[PBEsol] Pt_2 cluster on 1L-MoTe2, lowest-energy structure found, unreacted with the surface (remark: the same calculation in r2SCAN+rVV10 missed its lab check; the program warned about an electronic state): binding energy per atom relative to free atoms (positive = bound) = 4.00 eV
[RPBE] 4-atom Sb cluster on TiN(111) capped by 1 ML NH occupying the N sites of the following layer, lowest-energy structure found, unreacted with the surface (remark: the same calculation in r2SCAN+rVV10 missed its lab check; another search's cluster is lower in this method; an idealized termination): binding energy per atom relative to free atoms (positive = bound) = 2.14 eV, splitting energy into 2-atom + 2-atom adsorbed clusters = 2.58 eV